First-principles data

At the RPBE//rev-vdW-DF2 level, the elementary step *NiO → *Ni + *O on Ni(111) (remark: this method puts whole depositions too far uphill) shows a ΔE of reaction with adsorbates at infinite separation of -0.22 eV.
According to r2SCAN+rVV10//rev-vdW-DF2, the reaction (CH3)2NNH2* + O* → CH3N(CH2)NH2* + OH* on Mo(110) (remark: not checked against measurements) has a ΔE of reaction with adsorbates at infinite separation of 0.28 eV.
At the rev-vdW-DF2 level, the loss of one H atom from adsorbed CH2NCH2CH2N to the Al/Ni-terminated NiAl(110) surface, leaving CHNCH2CH2N* and H* (remark: not checked against measurements) shows a ΔE of reaction with adsorbates at infinite separation of -0.02 eV.
At the RPBE//rev-vdW-DF2 level, the surface reaction Ti(N(CH3)2)2Cl2(ads) + AlCl2(ads) → Ti(N(CH3)2)2Cl(ads) + AlCl3(ads) on aluminum-terminated γ-TiAl(110) (remark: this method puts whole depositions too far uphill) shows a ΔE of reaction with adsorbates at infinite separation of -0.14 eV.